Calculated properties

Crystal; Symmetry; System; Functional; Remark; Highest zone-center phonon frequency [cm⁻¹]
Cd2MgTe3; Cmc2_1, #36; on the lattice of MgHg2Te3; CAM-B3LYP; without LO-TO splitting; 247
PbMgSeS; I4_1md, #109; -; r2SCAN meta-GGA; without LO-TO splitting; 287
Al2GaInP4; P-4m2, #115; -; DFT (PBEsol); without LO-TO splitting; 451
IrHf2; I4/mmm, #139; -; DFT (PBEsol); without LO-TO splitting; 178